| formula | space group | functional | zero-frequency electronic refractive index | clamped-ion dielectric permittivity ε(∞) | RI at 589 nm | long-wavelength birefringence | birefringence (λ = 589 nm) | constringence |
|---|---|---|---|---|---|---|---|---|
| cesium lanthanum bismuth sulfide Cs2LaBiS4 | P2/m | r2SCAN+rVV10 shifted to the HSE06 gap | 2.42 | 5.87 | 2.61 | 0.157 | 0.223 | 9.6 |
| yttrium copper scandium oxide YCu2ScO4 | P-3m1 | r2SCAN shifted to the HSE06 gap | 2.12 | 4.51 | 2.22 | 0.149 | 0.191 | 15 |